Simulation summary

Q: What does DD-PBE0 on HSE06 geometries give for As on N's site next to Li on Ga's site in wurtzite GaN (P63mc) (charge +1, spin 1/2, about C1 symmetry, nucleus: Ga with 4 N at 1.93 to 1.97 Å and 1 Li at 2.58 Å, 4.12 Å from the atom with the most spin) (remark: a lower, rearranged state exists)?
A: The quadrupole coupling eQVzz/h of ⁶⁹Ga is 7.79 MHz and the net spin on the atom (in its Voronoi cell) is 0.003 electrons.

Q: What does PBEsol on HSE06 geometries give for a pair made of zinc incorporated on the gallium sublattice and a lithium interstitial defect in monoclinic Ga2O3 (charge +2, spin 1, on the Ga site with 4 O at a mean 1.84 Å, about Cs symmetry, nucleus: Ga with 6 O at 1.92 to 2.06 Å, 2.02 Å from the atom with the most spin, mean of 2 alike)?
A: The quadrupole coupling eQVzz/h of ⁶⁹Ga is 12.0 MHz and the net spin on the atom (in its Voronoi cell) is -0.005 electrons.